WC gives Cd2PCl2 (C2/m) a mean electron effective mass of 0.33 electron masses.
HSE06 gives Y2O2Te (P-3m1) (remark: doubtful) a mean electron effective mass of 0.42 electron masses.
HISS predicts that zinc titanium oxide (ZnTiO3) (Cmc2_1) (remark: doubtful) has a mean electron effective mass of 2.34 electron masses.
PBEsol gives NaSbTe2 (R3m) a mean electron effective mass of 0.13 electron masses.
HSE06 predicts that Cs2Ca2SbBi (P4mm) has a mean electron effective mass of 0.19 electron masses.
mTASK predicts that SrCu2SiS4 (I-42m) (remark: doubtful) has a mean electron effective mass of 0.50 electron masses.
WC predicts that ordered Sc0.5In0.25Al0.25N (R3m) has a mean electron effective mass of 0.43 electron masses.
r2SCAN gives cesium rhodium selenide (CsRhSe2) (P-3m1) a mean electron effective mass of 0.41 electron masses.
PBEsol predicts that Be2ZnCdS4 (Pm) has a mean electron effective mass of 0.32 electron masses.
PBEsol predicts that Zr3Si4C7 (R3m) (remark: doubtful) has a mean electron effective mass of 0.52 electron masses.
LDA gives Al7NP6 (I-4m2) (remark: doubtful) a mean electron effective mass of 0.42 electron masses.
r2SCAN gives Sc3SbS3 (Cm) a mean electron effective mass of 3.63 electron masses.